Computed values

r2SCAN+rVV10//rev-vdW-DF2 predicts that the reaction Ir(C2H4)2(acac)(g) + 47/2 H2O2(g) → Ir(s) + 9 CO2(g) + 31 H2O(g) (acac: acetylacetonate) (remark: this method missed its lab check, putting depositions too far uphill) has a reaction energy (electronic) of -76.02 eV, a free energy change of the reaction at 200 °C, 1 bar of each gas of -86.54 eV, a free energy change of the reaction at 300 °C, 1 bar of each gas of -88.61 eV and a free energy change of the reaction at 400 °C, 1 bar of each gas of -90.63 eV.
RPBE ΔSCF on r2SCAN+rVV10 geometries gives an F atom (bonded to Al and Ru of the surface; one of 2 alike) of reacted NF3 (split into N (on Al and Ru) and 3 × F (on Al and Ru)) on clean RuAl(110) slab (adsorbed at an areal density of 1.00/nm²) (remark: its lab check passed, but had no case like this; other products may be lower) a binding energy of the F 1s photoemission line (zero at the Fermi level, calibrated using one measured line) of 684.01 eV.